At the SOGGA level, Al4 As2 P1 Sb1 (#160) (+2% axial strain in the [0001] direction) shows a strain energy of 3.398 meV/atom and a uniaxial stress (+ tensile, − compressive) of 2.360 GPa.

According to r²SCAN, Ag1 Au1 Ba2 Sb2 (#7) (+0.5% axial strain in the [100] direction) has a strain energy of 0.132 meV/atom and a uniaxial stress (+ tensile, − compressive) of 0.267 GPa.

At the r²SCAN level, Cd1 Mg2 Te4 Zn1 (#6) ((001) in-plane biaxial strain of +1.2%) shows a strain energy of 1.925 meV/atom and a direction-averaged in-plane stress σ_ip (positive for tension) of 0.777 GPa.

At the HSE06 level, Ag2 Ca1 Mg2 (#139) ((100) in-plane biaxial strain of +1%) (remark: doubtful: the k-mesh, or the interpolation on it, may be too coarse) shows a strain energy of -0.503 meV/atom and a direction-averaged in-plane stress σ_ip (positive for tension) of -0.121 GPa.

At the MACE-MPA-0 (machine-learned potential) level, Au1 Na3 O1 (#221) ((001) in-plane biaxial strain of +1%) shows a strain energy of 0.903 meV/atom and a direction-averaged in-plane stress σ_ip (positive for tension) of 0.702 GPa.

According to PBEsol, HfZr2C3 (P3m1) (-0.8% biaxial strain in the (0001) plane) has a strain energy of 1.394 meV/atom and a direction-averaged in-plane stress σ_ip (positive for tension) of -1.776 GPa.

At the SevenNet-0 (machine-learned potential) level, S1 Zn1 (#186) ((0001) in-plane biaxial strain of +3%) shows a strain energy of 15.31 meV/atom and a direction-averaged in-plane stress σ_ip (positive for tension) of 3.886 GPa.

According to PET-OMat-S+D3(BJ) (machine-learned potential), Al1 Ga5 N2 P4 (#156) ((11-20) in-plane biaxial strain of -0.8%) has a strain energy of 1.417 meV/atom and a direction-averaged in-plane stress σ_ip (positive for tension) of -1.677 GPa.

According to AM05, Mg2ZnO3 (I4/mmm) (-0.8% uniaxial strain along [001]) has a strain energy of 0.366 meV/atom and a uniaxial stress (+ tensile, − compressive) of -1.922 GPa.

According to optB88-vdW, Cs2SeI4 (I4/mmm) (+1.2% biaxial strain in the (001) plane) has a strain energy of 0.772 meV/atom and a direction-averaged in-plane stress σ_ip (positive for tension) of 0.208 GPa.

At the LDA level, Hg1 S1 Te1 Zn1 (#24) (under uniaxial strain of +1.5% in the [001] direction, other dimensions fixed) shows a strain energy of 1.415 meV/atom and a uniaxial stress (+ tensile, − compressive) of 1.167 GPa.

At the r²SCAN level, Ga2 Se6 Zn3 (#146) (under uniaxial strain of +2% in the [0001] direction, other dimensions fixed) shows a strain energy of 3.125 meV/atom and a uniaxial stress (+ tensile, − compressive) of 2.051 GPa.

At the HSE06 level, Ir2 Pb3 Sn1 (#224) (+4.5% shear deformation between [001] and [110]) (remark: doubtful) shows a strain energy of 1.775 meV/atom.

According to r2SCAN+rVV10+SOC, Bi1 Cl6 Mg1 Tl1 (#149) ((11-20) in-plane biaxial strain of +2.4%) has a strain energy of 1.956 meV/atom and a direction-averaged in-plane stress σ_ip (positive for tension) of 0.450 GPa.

According to r²SCAN, Si (#206) ((111)-plane biaxial strain: +1%, cell clamped out of plane) has a strain energy of 2.627 meV/atom and a direction-averaged in-plane stress σ_ip (positive for tension) of 2.259 GPa.

At the rigid-ion Morse (force field) level, ZnAl2O4 spinel (#227) (-1.5% axial strain in the [111] direction) shows a strain energy of 2.119 meV/atom and a uniaxial stress (+ tensile, − compressive) of -4.809 GPa.

At the MS-B86bl level, InAl2P3 (I-4m2) (+2% biaxial strain in the (001) plane) shows a strain energy of 6.481 meV/atom and a direction-averaged in-plane stress σ_ip (positive for tension) of 2.308 GPa.

According to PBEsol, Ag3 Na1 Se4 Zr1 (#215) ((111) in-plane biaxial strain of -2%) has a strain energy of 2.182 meV/atom and a direction-averaged in-plane stress σ_ip (positive for tension) of -0.643 GPa.

According to rev-vdW-DF2, O1 Pd1 Rb2 Se1 (#44) (+5.4% shear deformation between [010] and [001]) has a strain energy of 1.699 meV/atom and a stress in shear of 0.367 GPa.

According to r²SCAN, Al1 B1 In2 N4 (#82) (-1% axial strain in the [110] direction) has a strain energy of 1.015 meV/atom and a uniaxial stress (+ tensile, − compressive) of -2.748 GPa.

At the vdW-DF-cx level, spinel CdIn2O4 (Fd-3m) (+2% biaxial strain in the (110) plane) shows a strain energy of 7.034 meV/atom and a direction-averaged in-plane stress σ_ip (positive for tension) of 4.015 GPa.

At the PET-OMat-S (machine-learned potential) level, Ge1 Mg4 Mn4 Si3 (#107) (+1% axial strain in the [110] direction) (remark: not the ground state) shows a strain energy of 0.456 meV/atom and a uniaxial stress (+ tensile, − compressive) of 0.932 GPa.

At the r²SCAN level, L10 AuCu (P4/mmm) (-1.6% uniaxial strain along [001]) (remark: doubtful: the k-mesh, or the interpolation on it, may be too coarse) shows a strain energy of 1.263 meV/atom and a uniaxial stress (+ tensile, − compressive) of -0.660 GPa.

At the MACE-MPA-0 (machine-learned potential) level, Bi2 S3 Sb1 Sc6 (#12) (+0.8% axial strain in the [010] direction) shows a strain energy of 0.321 meV/atom and a uniaxial stress (+ tensile, − compressive) of 0.596 GPa.